Simulation summary

According to r2SCAN, Hf3OsCu2 [P4/mmm] has a ρ of 13.99 g/cm^3, a cohesive energy per atom of 6.16 eV per atom and a density of states at the Fermi level of 0.597 per eV per atom.
According to r2SCAN, Fe2Al [C2/m] has a ρ of 6.14 g/cm^3, an energy above the convex hull of competing phases of 45 meV atom⁻¹, a cohesive energy per atom of 4.49 eV per atom and a density of states at the Fermi level of 0.37 per eV per atom.
According to r2SCAN+rVV10, In3S2Se2 [C2/m, No. 12] has a ρ of 5.71 g/cm^3, an energy above the convex hull of competing phases of 33 meV atom⁻¹, a cohesive energy per atom of 3.45 eV per atom and a density of states at the Fermi level of 0.17 per eV per atom.
According to r2SCAN+rVV10, GeIn4Te4 [I-4, No. 82] has a ρ of 5.63 g/cm^3, an energy above the convex hull of competing phases of 20 meV atom⁻¹ and a cohesive energy per atom of 3.11 eV per atom.
At the r2SCAN+rVV10 level, Sc5AsSe4 [Immm] shows a ρ of 5.07 g/cm^3, an energy above the convex hull of competing phases of 19 meV atom⁻¹, a cohesive energy per atom of 5.31 eV per atom and a density of states at the Fermi level of 0.53 per eV per atom.
According to r2SCAN, AuLu2Zn [Fm-3m, No. 225] has a ρ of 12.02 g/cm^3, an energy above the convex hull of competing phases of 10 meV atom⁻¹, a cohesive energy per atom of 4.04 eV per atom and a density of states at the Fermi level of 0.57 per eV per atom.
According to r2SCAN, Cu12PZr12 [F-43m, No. 216] (no spin) has a ρ of 7.41 g/cm^3, a cohesive energy per atom of 4.93 eV per atom and a density of states at the Fermi level of 1.074 per eV per atom.
According to r2SCAN, BiIr2O6 [P-31m, No. 162] has a ρ of 9.91 g/cm^3, an energy above the convex hull of competing phases of 66 meV atom⁻¹ and a cohesive energy per atom of 4.68 eV per atom.
According to r2SCAN, V3W3Si2 [R32] has a ρ of 11.49 g/cm^3, an energy above the convex hull of competing phases of -10 meV atom⁻¹, a cohesive energy per atom of 6.31 eV per atom and a density of states at the Fermi level of 0.37 per eV per atom.
At the r2SCAN level, AgInTe3Zn [Cm, No. 8] shows a ρ of 5.77 g/cm^3, an energy above the convex hull of competing phases of 15 meV atom⁻¹ and a cohesive energy per atom of 2.68 eV per atom.
According to r2SCAN, CoMo2 [I4/mcm, No. 140] has a ρ of 9.99 g/cm^3, an energy above the convex hull of competing phases of 126 meV atom⁻¹, a cohesive energy per atom of 5.20 eV per atom and a density of states at the Fermi level of 0.91 per eV per atom.
According to r2SCAN, HfOZr3 [R-3, No. 148] has a ρ of 8.23 g/cm^3, an energy above the convex hull of competing phases of 2 meV atom⁻¹, a cohesive energy per atom of 6.47 eV per atom and a density of states at the Fermi level of 0.30 per eV per atom.
According to r2SCAN, CdGeIn2N4 [Pmn2_1, No. 31] has a ρ of 6.81 g/cm^3, an energy above the convex hull of competing phases of -3 meV atom⁻¹ and a cohesive energy per atom of 3.70 eV per atom.
At the vdW-DF-cx level, 1T-platinum ditelluride shows a ρ of 10.18 g/cm^3, an energy above the convex hull of competing phases of -75 meV atom⁻¹ and a density of states at the Fermi level of 0.46 per eV per atom. Measurements on it find a density of 10.16 g/cm³ (moncheite).
At the r2SCAN+U+rVV10 level, BiNiO4 [I41md] shows a ρ of 7.91 g/cm^3 and an energy above the convex hull of competing phases of 100 meV atom⁻¹.
At the r2SCAN level, L10 GaMn shows a ρ of 7.31 g/cm^3, an energy above the convex hull of competing phases of -52 meV atom⁻¹ and a density of states at the Fermi level of 0.33 per eV per atom.